* CoAuAl2 [P4/mmm]: r2SCAN EFG V$_{zz}$ (Au) -12.2 ×10²¹ V/m², η$_{Q}$(Au) 0.01
* HfMnIr$_{2}$ [Pmmm]: r2SCAN EFG V$_{zz}$ (Ir) 11.5 ×10²¹ V/m², η$_{Q}$(Ir) 0.96, absolute value of eQV_zz/h at the iridium nucleus 227 MHz, highest Ir NQR frequency 130 MHz
* NbMnAu$_{2}$ [P4/mmm]: r2SCAN EFG V$_{zz}$ (Au) -9.05 ×10²¹ V/m², η$_{Q}$(Au) 0.00, absolute value of eQV_zz/h at the gold nucleus 120 MHz, highest Au NQR frequency 59.9 MHz
* ScPtSi$_{3}$ [Cmmm]: r2SCAN EFG V$_{zz}$ (Pt) -11.1 ×10²¹ V/m², η$_{Q}$(Pt) 0.02